When Mg_Ga+H near the a-SiO2/a-InGaZnO4 interface (model 2) (z = 3.9 Å into amorphous InGaZnO4, with z = 0 at interface 1) is calculated with HSE06 (remark: one site in one model; a metastable level; the glass itself may hold the carrier; this method missed its lab check), the (+1/0) charge transition level above the a-InGaZnO4 VBM is 0.46 eV.

When an O vacancy next to 2 substitutional N on 2 neighboring O sites, near the interface of amorphous Al2O3 on amorphous InGaZnO4 (z = 1.2 Å into amorphous Al2O3, with z = 0 at interface 1) is calculated with TASK (remark: one site in one model; a metastable level in HSE06; the defect moves or rebonds away from this site; includes a wider rearrangement of the stack; an unsure charge correction; the same calculation in HSE06 missed its lab check), the (+3/+2) charge transition level above the a-InGaZnO4 VBM is 1.20 eV.